rutile SnO₂ (space group P4₂/mnm, no. 136), point defect Ga(Sn), total magnetic moment 2 μB for q = +1 and 1 μB for q = 0, metastable configuration at q = 0 by HISS => mass-weighted displacement ΔQ between the charge states (+1/0) 3.58 amu^½ Å, largest displacement of an atom between the charge states (+1/0) 0.20 Å